First-principles data

hybrid DFT (HSE06) gives a missing germanium atom (VGe) in argutite (germanium dioxide) (spin magnetic moments of 2 and 1 μB in charge states -2 and -3, respectively) a mass-weighted displacement ΔQ between the charge states (-2/-3) of 2.30 amu^½ Å and a largest displacement of an atom between the charge states (-2/-3) of 0.17 Å. hybrid DFT (HSE06) gives Y on Zr's site in monoclinic ZrO2 (P21/c) (charge +1, spin 1, about C1 symmetry, nucleus: O with 3 Zr at 2.07 to 2.17 Å, 2.66 Å from the atom with the most spin) (remark: a lower, rearranged state exists) a principal ¹⁷O hyperfine value (smallest in size) of 0.16 MHz, a principal ¹⁷O hyperfine value (middle in size) of 0.25 MHz, a principal ¹⁷O hyperfine value (largest in size) of -14.8 MHz and a core-polarization part of the isotropic ¹⁷O hyperfine coupling of 4.19 MHz. RPBE predicts that interfacial diffusion of Au along the Ti-terminated Rh(111)–TiN(111) coincidence boundary (near-coincidence 16:13 cell, rotated through 13.9°, TiN layer under -0.4% and -0.4% in-plane strain) (remark: the same calculation in r2SCAN missed its lab check; an idealized interface; metastable, as the host can rebuild around the defect) has a segregation energy from its most stable site in bulk Rh (negative if bound) of -0.30 eV. transition-state theory on r²SCAN+rVV10 gives one Ar atom in amorphous Sc2O3 (at one cell's bottleneck, in a ring of 4 Sc and 4 O atoms, centred 1.71 Å from the nearest atom of the undisturbed glass, closest contact Ar to O 2.35 Å) (remark: not checked against measurements; a learned potential made the glass; bonds of the glass change; a lower path may be missing; uncertain by an order of magnitude or more; a real film may be far more permeable) a log10 of the permeability in mol/(m s Pa) (that cell's, dilute gas, 25 °C) of -96.7, a log10 of the permeability in mol/(m s Pa) (that cell's, dilute gas, 200 °C) of -66.3 and a log10 of the permeability in mol/(m s Pa) (that cell's, dilute gas, 400 °C) of -50.9.